{"compound": "NbOCl3", "space_group": "P-421m", "method": "r²SCAN+rVV10", "lowest optical vibration [cm⁻¹]": 26, "highest vibration at Γ, with the longitudinal shift [cm⁻¹]": 869}